Hf(NMe2)4 adsorbed on fluorinated monoclinic HfO2(-111), with 18.3 F per nm² (molecular adsorption, coverage 0.76 nm⁻²) was studied in r2SCAN+rVV10 (remark: the surface is metastable, as it has a lower form; a bond of the surface opens), where its Bader charge on the adsorbate (net, positive for electron loss) equals 0.46 e and its adsorption-induced vacuum level shift equals -2.29 eV. Within rev-vdW-DF2, SiN(C(CH3)(NCH(CH3)2))(CH(CH3)2) adsorbed on Co/Si-terminated CoSi(100) is found to have a Bader charge on the adsorbate (net) of 0.02 e, a work function change upon adsorption at one adsorbate per 1.56 nm² of -1.14 eV and a top harmonic vibrational frequency of the adsorbed species of 3155 cm-1.